compound & symmetry & theory & remark & ΔH_mix relative to KAu2 (P63/mmc) and NaAu2 (P63/mmc) [meV/atom] \\
\hline
KNaAu4 & P63mc & PBE+D3 & doubtful: it includes the strain energy of another functional's geometry & 12.23 \\